Computed values

[r2SCAN+rVV10] Ge2TeSe [P4/mmm]: volume per atom = 24.1 Å^3/atom